Calculated properties

## CsSrH2F in P4/mmm, +2% biaxial strain in the (001) plane
r2SCAN results
computed min. direct gap: 3.237 eV